Q: What does HSE06 on r²SCAN geometries give for a Zn atom (bonded to 5 O; 2.22 Å from the defect) at an O vacancy holding one H (charge +1; as H on metal; the missing O was bonded to 3 Ga and 1 Zn; nearest metals Ga at 2.1 Å, Zn at 2.2 Å, Ga at 2.4 Å, Ga at 2.5 Å and Ga at 3.1 Å) in low-density non-crystalline InGaZnO4 (mass density 5.53 g/cm³) (remark: such values missed their lab check; a learned potential made the glass; the structure isn't a minimum in HSE06)?
A: The ⁶⁷Zn C_Q is 24.5 MHz.